First-principles data

Task: estimate the PET-OMAD-S+D3(BJ) (machine-learned potential) result for AgCdCuGeS4 in I-4, tetragonal.
Answer: formation energy from the elements -0.44 eV per atom

Task: estimate the HSE06 hybrid DFT result for Mg6Bi2N in Fm-3m.
Answer: electronic density of states near the Fermi level (within about 0.2 eV) 0.301 states/eV per atom

Task: estimate the HISS result for ordered GaAs0.5Sb0.5 in P3m1, trigonal (uniaxial strain ∥ [11-20]: +2.4%).
Answer: average volume per atom 25.7 Å3/atom

Task: estimate the HSEsol result for GaMgYZn2 in I-4m2, tetragonal (fixed MgYZn2Pb cell).
Answer: calculated band gap 0.00 eV